DFT results

## tetragonal Al2GeSe(001) (I-42d, #122), terminated by half a plane of Al, with GeSe beneath
r²SCAN results
computed E_g(surface): 0.95 eV

## triclinic C18H12CuKN2O2(001) (P-1, #2), terminated by H (out of CH), with H, H (out of CH), C, C, C, C (out of CH), 2 H, C, C (out of CH) and CH beneath
r²SCAN+rVV10 results
computed E_g(surface): 1.40 eV

## CaV2O4 (C2221), (130) surface, ending in CaO over 2 O
r²SCAN+U results
computed E_g(surface): 1.06 eV

## monoclinic Cd2Si2As3P(101) (C2, #5), As-terminated, with Cd2Si2AsP beneath
r²SCAN results
computed E_g(surface): 0.89 eV

## β-SnS (Cmcm), (010) surface, ending in Sn over S
r²SCAN+rVV10 results
computed E_g(surface): 0.30 eV

## CsAgBr2 (Cmcm), (001) surface, ending in CsAgBr2 over CsAgBr2
r²SCAN+rVV10 results
computed E_g(surface): 2.52 eV

## Ni5O6 (C2/m), (131) surface, ending in O over Ni5O4
r²SCAN results
computed E_g(surface): 0.00 eV

## monoclinic Sr2InTaO6(010) (P21/c, #14), O-terminated, with O and SrO beneath
r²SCAN results
computed E_g(surface): 3.04 eV